Simulation summary

C8H12N2O2 (space group P21/c, no. 14) was studied in r²SCAN+rVV10 shifted to the HSE06 gap, where its refractive index n at 10° from [100] (λ = 589 nm) equals 1.61, its real part of the refractive index for E ∥ b at 589 nm equals 2.09 and its RI at 589 nm (18° from the c axis) equals 2.09.

Within r2SCAN, intermetallic Lu2Zn17 (space group R-3m, no. 166) is found to have a real dielectric function ε1(633 nm) of -2.0 and an ε2 at 633 nm of 29.

Within r2SCAN, PdSc6Se3S2 (space group C2/m, no. 12) is found to have a maximum ρλ over the transport axes of 39.5 ×10⁻¹⁶ Ω m².

the cesium silver manganese chloride Cs3Ag2MnCl8 (space group P-3m1, no. 164) was studied in r²SCAN+U+rVV10, where its mean atoms-in-molecules (AIM) charge on Cs equals 0.88 e, its mean atoms-in-molecules (AIM) charge on Ag equals 0.64 e, its mean atoms-in-molecules (AIM) charge on Mn equals 1.53 e and its mean atoms-in-molecules (AIM) charge on Cl equals -0.68 e.

intermetallic V12CuGa3 (space group Pmmm, no. 47) was studied in r2SCAN, where its average Bader volume of V equals 12.4 Å^3, its average Bader volume of Cu equals 16.2 Å^3 and its average Bader volume of Ga equals 17.6 Å^3.

the europium palladium germanide EuPdGe (space group P21/c, no. 14) was studied in r2SCAN, where its logarithmic derivative of the magnetic moment with respect to volume equals 0.05 and its B equals 53.7 GPa.

Within r²SCAN+rVV10, RbCoOSe (space group P21, no. 4) is found to have a mean atoms-in-molecules (AIM) charge on Rb of 0.81 e, a mean atoms-in-molecules (AIM) charge on Co of 1.21 e, a mean atoms-in-molecules (AIM) charge on O of -1.24 e and a mean atoms-in-molecules (AIM) charge on Se of -0.78 e.

the vanadium platinum carbide V2PtC (space group R-3m, no. 166) was studied in r2SCAN, where its interband contribution to ε2 at 3 eV equals 18 and its interband contribution to ε2 at 5 eV equals 12.